DFT results

Calculations on hexagonal NiCu [No. 187] with PBE yield a mean Fermi velocity of 3.610 10⁵ m/s.